r2SCAN molecular dynamics gives the recoil ejection of H from the surface of Si(111) surface capped with one H per outermost atom and then modified by adding HCl at an areal density of 5.2 nm⁻² (kick along the outward normal to the H atom, which has 1 H-Si bond to the surface and lies 2.27 Å below the highest atom, 1.15 nm² cell at 0 K, one trajectory after a recoil of 4.203 eV) a H height change z(39.58 fs) − z(0) of 3.55 angstrom and a H height change z(48.86 fs) − z(0) of 4.06 angstrom.